DFT results

According to DFT (r2SCAN), In₂Al₄N₃P₃ [#156] has a formation energy from the elements of -0.5 eV atom⁻¹.
According to DFT (PBEsol), VPdSi [#62] has a calculated band gap of 0.0 eV.
According to HSE06+BSE, delafossite AgAlO₂ [#166] has an Eb^exc of the direct-exciton ground state of 0.415 eV, a lowest bright exciton energy of 3.928 eV, an optical absorption threshold at 10 per micron of 3.699 eV, a R(589 nm) of 17.90 % and a real refractive index (589 nm) of 2.467.
According to DFT (PBEsol), K2PbF2I4 [I4/mmm] has a calculated band gap of 0.2 eV.